[hybrid DFT (HSE06)] Li3Fe4CrO8 (C2/m, No. 12): computed band gap = 0.80 eV
[hybrid DFT (HSE06)] LaTaN2 (Pnma, No. 62): computed band gap = 0.00 eV
[hybrid DFT (HSE06)] As8Se9 (R-3m, No. 166): computed band gap = 0.09 eV
[hybrid DFT (HSE06)] BiInO4 (Cmmm, No. 65): computed band gap = 0.73 eV
[hybrid DFT (HSE06)] Tl2CaPbO6 (R3, No. 146): computed band gap = 1.32 eV
[DFT (r2SCAN)] Zr3TiNb3N8 (R-3m): computed band gap = 0.00 eV
[DFT (r2SCAN)] Fr3Li2F5 (Fmm2, No. 42): computed band gap = 5.76 eV
[hybrid DFT (HSE06)] Rb2VCl5F (I4mm, No. 107): computed band gap = 2.73 eV